DFT results

amorphous Si₃N₄ surface with 4.3 NH₂ nm⁻² and 4.3 NH nm⁻², reaction N-H* + Ru(PhEt)(Et-chd) → N-Ru(PhEt)(Et-chd·H)* (Ru(PhEt)(Et-chd) = (1-ethyl-1,4-cyclohexadiene)(ethylbenzene)ruthenium), 1.16 nm² surface unit cell, gas-phase pressure of 10 Pa
functional: transition-state theory on optB88-vdW//r²SCAN+rVV10
remark: r2SCAN+rVV10 missed its lab check on sticking probabilities; a lower path may exist; crowded by its periodic images; its edge-sharing tetrahedra may be unusually reactive; one patch of a glass that a learned potential made; the slab has a lower form; with estimated vibrations
log10 of the rate constant of the reaction from the adsorbed state in s⁻¹ (250 °C): -2.7

amorphous SiO₂ with 4.1 OH per 100 Å² of surface, reaction O-[C2H6ClSi]* + HfCl4 → O-HfCl3* + [C2H6ClSi]Cl at a full inhibitor layer of dichlorodimethylsilane (bound by SiMe2Cl2 + H* → SiC2H6Cl* + HCl; 2.8 per nm²), 1.45 nm² surface unit cell, gas-phase pressure of 10 Pa
functional: transition-state theory on HSE06-D3(BJ)//r²SCAN+rVV10
remark: not checked against measurements; one patch of a glass that a learned potential made; the slab has a lower form; with estimated vibrations
log10 of the rate constant of the reaction from the adsorbed state in s⁻¹ (250 °C): -6.7

amorphous HfO₂ with 6.7 OH per 100 Å² of surface, reaction O-H* + HfCp2Cl2 → O-Hf(C5H5)Cl2* + CpH (HfCp2Cl2 = dichlorobis(cyclopentadienyl)hafnium) at a full inhibitor layer of butanethiol (bound by BuSH + OH* → C4H9S* + H2O; 3.3 per nm²), 1.19 nm² surface unit cell, gas-phase pressure of 10 Pa
functional: transition-state theory on HSE06-D3(BJ)//r²SCAN+rVV10
remark: not checked against measurements; a surface atom is drawn up, over an unknown barrier; from a constrained structure, not a true saddle; one patch of a glass that a learned potential made; with estimated vibrations
log10 of the rate constant of the reaction from the adsorbed state in s⁻¹ (250 °C): -10.3

amorphous Al2O3 with 7.2 OH per nm², reaction O-H* + Ru(tmm)(CO)3 → O-Ru(CO)3(tmm·H)* (Ru(tmm)(CO)3 = tricarbonyl(trimethylenemethane)ruthenium) at a full inhibitor layer of acetic acid (bound by AcOH + OH* → C2H3O2* + H2O; 5.4 per nm²), less one molecule per cell,, 1.11 nm² cell, gas at 10 Pa
functional: transition-state theory on optB88-vdW//r²SCAN+rVV10
remark: not checked against measurements; one patch of a glass that a learned potential made; the reference layer relaxed to a lower form; the slab has a lower form; with estimated vibrations
log10 of the rate constant of the reaction from the adsorbed state in s⁻¹ (250 °C): -4.6